B₃Ta₃N₈ (space group P6̄, No. 174); PBEsol; hole effective mass (harmonic mean over directions) 1.222 m_e